1. NiCrB2 (Amm2): r2SCAN mass per unit volume 6.77 g/cm^3, cohesive energy 5.42 eV per atom, total DOS at the Fermi energy 0.344 per eV per atom
2. ZrSrN2 (R-3m): r2SCAN highest hole effective mass in any crystal direction 1.10 m₀, VB1–VB2 splitting at the VBM 0.00 eV, smallest splitting between the lowest and next conduction bands near the conduction band minimum 4.24 eV, minimum splitting between the top two valence bands near the VBM 0.00 eV
3. WO2Cl2·H2O (Pmn21): r2SCAN magnetic moment per atom 0.0 Bohr magnetons per atom
4. rubidium auride (Fm-3m): HSE06 computed bandgap energy 2.6 eV
5. BiPbRh3S2 (R-3m): PBEsol minimum plasma frequency over all directions 2.37 eV, largest principal plasma frequency 2.72 eV, root-mean-square Fermi speed ⟨v_F²⟩^(1/2) 2.40 10⁵ m/s, resistivity–mean free path product 19.9 10⁻¹⁶ Ω m², resistivity × electron MFP, best axis 18.2 10⁻¹⁶ Ω m², resistivity scaling figure of merit ρ_0 × λ (worst axis) 24.4 10⁻¹⁶ Ω m²
6. ZnBa2TeO6 (R-3m): r2SCAN m_e* 0.40 m₀
7. AgAuI2 (I-42d): r2SCAN+rVV10 highest hole effective mass in any crystal direction 0.72 m₀, VB1–VB2 splitting at the VBM 0.00 eV, smallest splitting between the lowest and next conduction bands near the conduction band minimum 2.36 eV, minimum splitting between the top two valence bands near the VBM 0.00 eV, highest conduction- or valence-band effective mass m* in any direction 0.72 m₀, max(m*_DOS,e, m*_DOS,h) 1.79 m₀
8. Y2CaSe4 (P2/m): DD-r2SCANH with spin-orbit coupling computed bandgap energy 2.3 eV